Q: What does r2SCAN+rVV10 give for BaScO₃ (space group Pm-3m, cubic)?
A: The density is 5.30 g/cm³, the energy above competing phases is 98 meV/atom, the cohesive energy is 6.12 eV/atom and the states at Fermi level is 0.68 per eV per atom.

Task: estimate the r2SCAN+rVV10 result for AuSb₇Te₁₆F₄₈ (space group P1, triclinic).
Answer: formation energy -1.91 eV/atom